We ran PET-MAD-S 1.6 (machine-learned potential) on monoclinic AlIn₄ScN₆ (Cm) (remark: without LO-TO splitting) and found that its highest-frequency Γ mode without LO–TO splitting is 668 cm⁻¹.